{"compound": "trigonal AgScSe₂", "space_group": "P3m1, no. 156", "system": "in the AgAlSe₂ lattice", "method": "DFT-LDA", "direction-averaged hole mass m_h (harmonic mean) [mₑ]": 0.265}
{"compound": "orthorhombic WO₃", "space_group": "Pbcn, no. 60", "system": "under an applied pressure of 4 GPa", "method": "r2SCAN meta-GGA", "remark": "doubtful: the result may have an error that comes from the set-up or the analysis", "direction-averaged hole mass m_h (harmonic mean) [mₑ]": 1.806}